First-principles data

When Zn<sub>Ga</sub>-Zn<sub>Ga</sub> in zinc-blende GaP in F-43m (charge -1, spin 1/2, about C2v symmetry, nucleus: Ga with 4 P at 2.32 to 2.37 Å, 2.32 Å from the atom with the most spin, mean of 2 alike) is calculated with DD-PBE0 on HSE06 geometries (remark: probably depends on the cell's size; the isotropic part lacks core polarization), the Fermi contact term for ⁶⁹Ga is -29.3 MHz and the ⁶⁹Ga anisotropic hyperfine parameter b (A∥ = a + 2b) is -0.75 MHz.
When Mg<sub>Ga</sub>-Ca<sub>Ga</sub> in alpha-GaN (charge -1, spin 1/2, about Cs symmetry, nucleus: Ga with 4 N at 1.93 to 1.94 Å, 1.93 Å from the atom with the most spin, mean of 2 alike) is calculated with DD-PBE0 on HSE06 geometries (remark: the isotropic part lacks core polarization), the Fermi contact term for ⁶⁹Ga is -96.7 MHz and the ⁶⁹Ga anisotropic hyperfine parameter b (A∥ = a + 2b) is 1.24 MHz.
We ran r²SCAN on HSE06 geometries on O<sub>i</sub>-In<sub>Ga</sub> in β-Ga<sub>2</sub>O<sub>3</sub> in C2/m (charge -1, spin 1/2, on the Ga site with 6 O at a mean 2.00 Å, about C1 symmetry, nucleus: Ga with 6 O at 1.85 to 2.10 Å, 3.36 Å from the atom with the most spin) (remark: this charge is never the stable one; the isotropic part lacks core polarization; in a test radical the isotropic part was over 25% off the all-electron value) and found that its Fermi contact term for ⁶⁹Ga is -31.5 MHz and its ⁶⁹Ga anisotropic hyperfine parameter b (A∥ = a + 2b) is 0.52 MHz.
When Os<sub>Ga</sub> in ZB GaAs (charge 0, spin 1/2, about C3v symmetry, nucleus: Ga with 4 As at 2.45 Å, 8.09 Å from the atom with the most spin, mean of 3 alike) is calculated with DD-PBE0 on HSE06 geometries (remark: sensitive to the k-mesh; the isotropic part lacks core polarization), the Fermi contact term for ⁶⁹Ga is 40.6 MHz and the ⁶⁹Ga anisotropic hyperfine parameter b (A∥ = a + 2b) is 0.96 MHz.
We ran r²SCAN on HSE06 geometries on Hf on In's site next to Li on Zn's site in InGaZnO4 in P2/m (Ga and Zn ordered in rows, charge +1, spin 1/2, on the In site with 6 O at a mean 2.19 Å, about C1 symmetry, nucleus: Ga with 5 O at 1.86 to 2.11 Å, 1.97 Å from the atom with the most spin, the higher in isotropic coupling's size of 2 such) (remark: the isotropic part lacks core polarization; in a test radical the isotropic part was over 25% off the all-electron value) and found that its Fermi contact term for ⁶⁹Ga is -61.2 MHz and its ⁶⁹Ga anisotropic hyperfine parameter b (A∥ = a + 2b) is -1.18 MHz.